Calculated properties

| compound | space group | theory | volume [Å^3/atom] |
|---|---|---|---|
| Mn3F8 | P-1, #2 | PBE | 14.1 |
| KGdCuI5 | C2/c, #15 | r²SCAN+rVV10 | 39.8 |